Simulation summary

crystal & space group & case & theory & remark & result \\
\hline
Rb2VF4 & I4/mmm & -0.5% biaxial strain in the (001) plane & DFT-HSE06 & - & theoretical band gap 3.22 eV \\
ordered Ga0.5Al1.5NP & Pm & +1.5% uniaxial strain along [001] & MACE-MPA-0 (machine-learned potential) & - & energy relative to the unstrained cell 1.418 meV/atom; uniaxial stress, positive in tension 2.015 GPa \\
BaHgO2 & P6_3/mmc & - & DFT-HSE06 & - & theoretical smallest direct gap 3.877 eV \\
HfZr4Cu & P4/mmm & - & DFT-HSE06 & - & bulk modulus 101 GPa \\
Ba3As2P4N8O6 & P-1 & +2.4% uniaxial strain along [001], other dimensions held & r2SCAN+SOC & - & energy relative to the unstrained cell 4.875 meV/atom; uniaxial stress, positive in tension 4.626 GPa \\
TiAgAl & P6_3/mmc & - & DFT-r2SCAN & without LO-TO splitting & highest zone-center phonon frequency 311 cm⁻¹ \\
ordered Al0.5Ga0.5S & Cm & - & PET-OMat-S+D3(BJ) (machine-learned potential) & - & shear modulus (Hill average) 16.73 GPa; Young's modulus (Hill average) 41.90 GPa; Poisson's ratio (Hill average) 0.253 \\
AlIn3N2PAs & P1 & -3% uniaxial strain along [001], other dimensions held & PET-MAD-S 1.6 (machine-learned potential) & without LO-TO splitting & highest zone-center phonon frequency 674 cm⁻¹ \\
Na2GeCl4 & Cmmm & - & DFT-HSE06 & - & formation energy -1.44 eV per atom \\
BiSbGeO5 & Cm & +0.8% uniaxial strain along [001] & DFT-HSE06 & - & volume 14.8 Å³ per atom \\
IrWO5 & Amm2 & - & rMS-RPBEl & - & volume 13.3 Å³ per atom \\
SrCa3Cu2 & P4mm & - & DFT-HSE06 & - & theoretical band gap 0.00 eV \\
CuIn2Sn2 & Fmm2 & - & SOGGA & - & density of states within about 0.4 eV of the Fermi level 0.453 states/eV per atom \\
CuInAu2Sn2 & R3m & - & DFT-r2SCAN & - & density 10.10 g/cm³; mean distance to the nearest neighbour 2.732 Å; lattice constant a 4.535 Å; lattice constant c 22.42 Å; mean distance from the Cu site to its 10 nearest neighbours 2.985 Å \\
ZrTiBSe & P-6m2 & - & MACE-MPA-0 (machine-learned potential) & - & lowest optical phonon at the zone centre (negative if imaginary) 101.5 cm⁻¹ \\
CsCuSe & Cmcm & - & MS-PBEl & - & volume 43.9 Å³ per atom \\
PbCd5Te3S3 & P1 & - & DFT-PBEsol & - & mean distance from Te to its 4 nearest neighbours 2.865 Å \\
SrMgScPt2 & I-4m2 & on the lattice of SrMgTiPt2 & DFT-r2SCAN & - & lowest optical phonon at the zone centre (negative if imaginary) 93.71 cm⁻¹ \\
LaNi3Ag2 & Cmmm & - & MACE-MPA-0 (machine-learned potential) & without LO-TO splitting & highest zone-center phonon frequency 239 cm⁻¹ \\
NbPdGe & P6_3mc & on the lattice of HfPdGe & DFT-r2SCAN & - & density of states within about 0.2 eV of the Fermi level 0.962 states/eV per atom; Drude plasma energy (mean over directions) 2.361 eV; Drude plasma energy (in the basal plane) 1.748 eV; Drude plasma energy (along c) 3.257 eV; resistivity times mean free path, ρλ (mean over directions) 18.30 10⁻¹⁶ Ω m²; resistivity times mean free path, ρλ (in the basal plane) 24.87 10⁻¹⁶ Ω m² \\
LiZnPO4 & I-4 & - & MGGAC & - & mean electron effective mass 0.54 electron masses \\
W2TiSiC4 & P3m1 & +2% biaxial strain in the (0001) plane & PET-MAD-S 1.6 (machine-learned potential) & - & lowest optical phonon at the zone centre (negative if imaginary) 73.12 cm⁻¹ \\
Hf3PtSe8 & P-3m1 & - & HSE06+D3(BJ) & - & theoretical band gap 0.34 eV \\
IrGa & P63/mmc & - & WC & - & density of states within about 0.2 eV of the Fermi level 0.255 states/eV per atom; mean Fermi velocity 5.039 10⁵ m/s \\